{"compound": "K2GeBr4", "space_group": "I4/mmm", "method": "PET-MAD-S 1.6 (machine-learned potential)", "remark": "without LO-TO splitting", "highest zone-center phonon frequency [cm⁻¹]": 131}
{"compound": "Sr3BaO3", "space_group": "Ima2", "method": "r²SCAN", "remark": "doubtful", "mean electron effective mass [electron masses]": 0.37}
{"compound": "Y2SrBaO5", "space_group": "P-1", "system": "P-1 ordering, 100% unlike pairs", "method": "r²SCAN", "mean electron effective mass [electron masses]": 0.74}
{"compound": "InPd2Pr", "space_group": "Fm-3m", "system": "constrained to the PrAg2In lattice", "method": "r²SCAN", "density of states within about 0.2 eV of the Fermi level [states/eV per atom]": 2.151, "mean Fermi velocity [10⁵ m/s]": 1.781, "spin polarisation near the Fermi level [%]": 74.00, "largest spin moment on one atom [μB]": 2.021}